compound & symmetry & case & functional & remark & result \\
\hline
SnO2 (P42/mnm) with Ge on 2.08% of the Sn sites (5.7×10²⁰ cm⁻³) & - & periodic array of neutral dopants, at the undoped r2SCAN lattice, site symmetry mmm & r2SCAN & not checked against measurements & mean nearest-neighbour distance of germanium 1.940 Å; shortest distance from Ge to an atom in its first coordination shell 1.934 Å; maximum nearest-neighbour distance of Ge 1.952 Å; deviation of the germanium position from the ideal site 0.00 Å; ⟨d$_{NN}$⟩ of the replaced atom in the pure host 2.064 Å \\
fragmentation Ta(HBr)(NH$_{2}$)Br(a) → Ta(NH$_{2}$)Br(a) + HBr(a) on (10-11)-oriented ε-TaN with nitrogen termination & - & - & RPBE//rev-vdW-DF2 & the top lies below the separated reactants or products & E$_{a}$ from the adsorbed reactant -0.01 eV \\
CH$_{2}$CC adsorbed on the W(110) surface & - & - & optB88-vdW//rev-vdW-DF2 & the same calculation in rev-vdW-DF2 missed its lab check & formation energy relative to CH$_{4}$(g) and H$_{2}$(g) 2.09 eV \\
RuAl(110) (clean surface) & - & C atom (bonded to N and 2 C; C-N 1.37 Å, C-C 1.41 to 1.45 Å) of intact adsorbed benzotriazole, at a coverage of 1.00/nm² & RPBE ΔSCF on r²SCAN+rVV10 geometries & its lab check passed, but had no case like this & Fermi-referenced C 1s XPS binding energy calibrated to a single measured peak 284.93 eV \\
wurtzite AlN & P63mc & Sb on Al's site, charge +2 & HSE06 (partly with r²SCAN force constants) + T-matrix & not checked against measurements; the defect's scattering is probably a little low; a weak resonance can come from the cell's size & resonance frequency for phonon scattering 4.2 THz \\
reaction Ti(CH3CH(CH2)CH3)CpCl2* → Ti(CH3C(CH2)CH3)CpCl2* + H* on Al-terminated Al3Ti(110) & - & - & RPBE//rev-vdW-DF2 & this method puts whole depositions too far uphill & Δ$_{r}$E for separately adsorbed species 0.71 eV \\
amorphous 10:1:1 indium-gallium-zinc oxide & - & O atom (bonded to 2 In and 1 Ga at 1.89 to 2.12 Å), melt-quench model no. 3, without defects & r²SCAN with semicore states & such values missed their lab check; a learned potential made the glass & ¹⁷O quadrupole coupling C_Q (eQV_zz/h) 4.41 MHz \\
oxidative attack by peroxyacetic acid on the Ge–H bond of Ge(OH)$_{3}$-H in aqueous medium & - & 3 additional explicit water molecules, 1 M etchant, stepwise oxidation & LC-ωPBE-D3(BJ)/SMD//B3LYP-D4 & this method missed its lab check; the change with temperature is unreliable; B3LYP-D4 and ωB97M-V disagree, so the saddle may be misplaced; ωB97M-V's barriers for Ge and SiGe are far above those from measured etch rates & lg(k/s⁻¹) per bond from Eyring theory at 80 °C and c(etchant) = 1 mol/L -11.8 \\
reaction Ru(cymene)(chd)* + O* → Ru(cyclo[C(CH(CH2)(CH3))CHCHC(CH3)CHCH])(chd)* + OH* on Ru(10-15) precovered with 5.9 O per nm² & - & 1.69 nm² cell, chd: 1,3-cyclohexadiene, cymene: p-cymene & optB88-vdW//rev-vdW-DF2 & the same calculation in rev-vdW-DF2 missed its lab check on clean surfaces' barriers; the layer rearranges into a higher form than its reference, and a lower one may exist; the search may have missed a lower arrangement of the layer; the clean surface's cell may differ in width & ΔΔE_TS (covered − clean, each vs. gas phase) 2.69 eV \\
NiAl(110) with 4.3 Cl per nm² on its terrace & - & etch step *NiCl + *Cl → NiCl2(g) (the Ni is an adatom, and takes Cl from the terrace), A = 0.92 nm² per surface cell & r²SCAN+rVV10 & the open-shell product is less sure & ΔE$_{ZPE}$ for the reaction to the separated products -0.03 eV \\
Br⁻ + Fe channel in DEA to gaseous FeBr & - & - & ωB97M-V//ωB97X-D3(BJ) & not checked against measurements; a ground state's spin is unsure & thermochemical threshold E$_{th}$(0 K) -0.58 eV \\
alpha-alumina & - & H interstitial next to substitutional Ge on the Al site, charge 0, atom: O with 3 Al at 1.89 to 1.98 Å and 1 Ge at 2.04 Å, 2.0 Å from the defect & HSE06 ΔSCF on r²SCAN geometries & such values missed their lab check & E$_{B}$(O 1s) − E$_{B}$(O 1s, perfect crystal) 0.13 eV \\
interstitial O near the a-Al$_{2}$O$_{3}$/a-InGaZnO$_{4}$ interface & - & 0.5 Å from interface 1 in a-InGaZnO$_{4}$, bonded to 1 O for q = +2 and to 2 Ga + 1 Zn for q = -2 & HSE06 & one site in one model & total spin magnetization in charge state 0 0.00 Bohr magnetons; nearest-neighbor distance of the O atom, to O, charge state 0 1.421 Å; IAO charge of the O atom, charge state 0 -0.51 e \\
Ta(NMe2)5 adsorbed on bare monoclinic HfO2(-111) & - & coverage 0.76 × 10¹⁴ cm⁻², molecular state & r²SCAN+rVV10 & not checked against measurements; partly dissociated, with a bond stretched by over 18% & adsorption energy (negative if bound) -2.60 eV \\
the aqueous cleavage of the Si-N bond of Si(NHSiH3)2(OH)-NHSiH3 (a cluster model of silicon nitride) by HF with H3O⁺ & - & 3 further explicit waters, etchant at 1 mol/L, its parts already together, associative path & LC-ωPBE-D3(BJ)/SMD//B3LYP-D4 & this method missed its lab check & G(product complex) − G(separated reactants) at 25 °C -51.9 kJ mol⁻¹ \\
WF$_{5}$(SH) → WF$_{5}$ + SH (gas phase) & - & - & r²SCAN-D4//ωB97X-D3(BJ) & not checked against measurements & BDE at 0 K 2.67 eV \\
manganese at a Σ5 coincidence-site-lattice symmetric tilt boundary in fcc Cu, (210) plane and [001] tilt axis & - & dopant on Cu site, 3.5 dopant atoms/nm² & PBEsol + Landauer transport & the same calculation in r2SCAN missed its lab check on pure metals' clean boundaries; what a magnetic solute adds depends strongly on the functional; may not be converged & RA of the spin-up channel alone 0.344 fΩ m²; spin-down areal resistance 0.803 fΩ m² \\
indium gallium zinc oxide (ZnInGaO$_{4}$) & R3m, #160 & substitutional Ir on the Zn site & DD-RSH-CAM & - & zero-phonon energy for electron capture at a centre of charge +3 2.24 eV; lattice reorganization energy λ (e⁻ capture, initial q = +3) 1.32 eV; mean phonon energy of the q → q − 1 electron-capture transition with q = +3 82 meV; lower-bound Huang-Rhys factor for capture of an electron by the defect with charge +3 16.2; classical barrier for nonradiative electron capture in the +3 charge state 0.16 eV; luminescence peak if a centre of charge +3 captures an electron radiatively 0.92 eV \\
CuAl2 & I4/mcm & C trapped at a vacancy of Al, C next to 4 Al, including the vacancy's formation, C taken from CH4 with release of H2, removed Al referred to the pure element & r²SCAN+rVV10 on rescaled r²SCAN geometries & not checked against measurements & solution energy E$_{sol}$ excluding zero-point energy 3.56 eV; ZPE-corrected solution energy (ZPE from r2SCAN) 3.00 eV \\
free-standing α-Ga$_{2}$O$_{3}$(11-20) thin film (corundum, R-3c, 6 cation layers) & - & hkl in the 5.0 × 5.0 × 13.4 Å cell setting, 2 HF/39 Å² adsorbed on each face & r²SCAN+rVV10 & not checked against measurements & average Bader charge per cation in cation layer 1 from each surface, both sides averaged 1.99 e; average Bader charge per cation in cation layer 2 from each surface, both sides averaged 1.97 e; average Bader charge per cation in cation layer 3 from each surface, both sides averaged 1.98 e \\
elementary step Al(CH$_{3}$CH(CH$_{2}$)CH$_{3}$)2* + Ti(CH$_{3}$)Cl$_{3}$* → Al(CH$_{3}$CH(CH$_{2}$)CH$_{3}$)2Cl* + Ti(CH$_{3}$)Cl$_{2}$* on γ-TiAl(110) with Al termination & - & - & harmonic transition-state theory on RPBE//rev-vdW-DF2 & may include the slab's own magnetism; only an estimate, as no saddle converged & log10 k$_{b}$ (s⁻¹ per site, unit coverages) at 300 °C 10.1 \\
isolated neutral As–Ag atom pair & - & lowest-energy state found, classical scattering from the repulsive branch, as a function of c.m. collision energy & scalar-relativistic r²SCAN & not checked against measurements & elastic momentum-transfer cross section Q$_{m}$ at 100 eV 4.46 Å²; elastic momentum-transfer cross section Q$_{m}$ at 300 eV 2.91 Å²; elastic momentum-transfer cross section Q$_{m}$ at 1000 eV 1.60 Å²; elastic momentum-transfer cross section Q$_{m}$ at 3000 eV 0.841 Å² \\
β-silicon carbide & - & substitutional Be on the Si site, net charge -1, 1 unpaired e⁻, 1E20 defects/cc, temperature 300 K, relaxation-time approx., free-carrier scattering omitted & r²SCAN + T-matrix and Boltzmann transport & this method missed its lab check on dopants that give free carriers; the defect's scattering is probably a little low; leaves out scattering by the defect's spin or reorientation; may not be converged in the phonon mesh & frequency below which phonons contribute 50% of κ$_{L}$ 3.5 THz; phonon mean free path Λ corresponding to a normalized cumulative thermal conductivity of 50% 880 nm \\
the aqueous equilibrium C2H6NO2⁺ ⇌ C2H5NO2 + H⁺ & - & ligand, in any protonation state: acetohydroxamate & PBE0-D3(BJ)/SMD//B3LYP-D4 with 12 explicit outer waters & the method's mean absolute error on like measurements is 1.6 log units & acid dissociation exponent at 25 °C -0.2 \\
amorphous TiO$_{2}$ with 4.1×10¹⁴ OH/cm² & - & reaction O-H* + Ru(tmm)(CO)3 → O-Ru(CO)3(tmm·H)* (Ru(tmm)(CO)3 = tricarbonyl(trimethylenemethane)ruthenium) at a full inhibitor layer of aniline (bound by aniline + OH* → C6H6N* + H2O; 2.7 per nm²), less one molecule per cell,, slab cell with a surface area of 1.46 nm² & rev-vdW-DF2//r²SCAN+rVV10 & not checked against measurements; one patch of a glass that a learned potential made & final-state energy with products adsorbed, relative to reactants at infinite separation -0.74 eV \\
superlattice of alternating rutile TiO$_{2}$ and HfO$_{2}$ layers in the (110) orientation & - & alternating 1 and 3 cation layers, stress-free, space group Pm, axes of the ideal rutile cell with a ≤ b & PBEsol & not checked against measurements; the cell is polar, so this may be a frozen ferroelectric's response; undoped rutile TiO2 comes out much too soft & ionic contribution to the polarization based on formal charges 8.9 μC/cm2 \\
alpha-GeSe & Pnma & W on Ge's site & HSE06 & this charge state isn't settled & nearest-neighbour W–Ge distance, charge state -2 2.46 Å; off-centre displacement of the W atom at charge -2 0.92 Å \\
Pt (111), bare & - & inhibitor layer of pyridine (bound by pyridine → C5H4N* + ½ H2), slab cell with a surface area of 1.67 nm² & r²SCAN+rVV10 & this method missed its lab check on layers' densities and losses & mean reaction energy of the molecules added between 0 and 0.6 per nm² -1.65 eV; mean reaction energy of the molecules added between 0.6 and 1.2 per nm² -1.50 eV; mean reaction energy of the molecules added between 1.2 and 1.8 per nm² -1.44 eV; mean reaction energy of the molecules added between 1.8 and 2.4 per nm² -1.30 eV; mean reaction energy of the molecules added between 2.4 and 3 per nm² -1.23 eV; mean reaction energy of the molecules added between 3 and 3.6 per nm² -1.03 eV \\
gas-phase dissociation Ni(OH)(acac)⁺ → Ni(acac)⁺ + OH & - & acac: acetylacetonato & ωB97M-V//ωB97X-D3(BJ) & not checked against measurements; a ground state's spin is unsure; spin-contaminated & dissociation energy D_0 2.29 eV \\
Si$_{0.5}$Ge$_{0.5}$(100)-(2×1) with one H per dimer atom & - & etch step (*Ge)GeF3 + HF(g) → *GeH + GeF4(g) (HF breaking the last Ge-Ge back bond; once the site has reacted with 2 HF), A = 1.22 nm² per surface cell & r²SCAN+rVV10 & one random arrangement of the alloy & product-state length of the new Ge-H bond 1.53 Å \\
amorphous 2:2:1 indium-gallium-zinc oxide & - & O atom (of a hydroxyl; neighbours Zn at 2.08 Å (which has 4 O), Zn at 2.08 Å (5 O), In at 2.18 Å (5 O); H at 0.988 Å; 0.99 Å from the defect) at interstitial H (charge +1; as a hydroxyl; nearest metals Zn at 2.5 Å, Zn at 2.6 Å, Ga at 2.7 Å, In at 2.7 Å and In at 2.9 Å) & LAK on r²SCAN geometries & such values missed their lab check; a learned potential made the glass & ¹⁷O quadrupole coupling C_Q (eQV_zz/h) -5.31 MHz; EFG asymmetry parameter η 0.69 \\
amorphous Ta$_{2}$O$_{5}$ with 4.7×10¹⁴ OH/cm² & - & dimethylbis(methylcyclopentadienyl)hafnium adsorbed, slab cell with a surface area of 1.27 nm² & HSE06-D3(BJ)//r²SCAN+rVV10 & not checked against measurements; one patch of a glass that a learned potential made; the slab has a lower form & molecular E$_{ads}$, negative for exothermic adsorption -1.69 eV \\